DFT results

crystal; space group; method; result
Y2PoO2; I4/mmm; DFT-r2SCAN; E(VB) − E(VB−1) 1.75 eV
Cs(BF4)2; C2/m, no. 12; DFT-r2SCAN; "m_h at 10° to [001] 14 m₀; m_h* along b 18 m₀"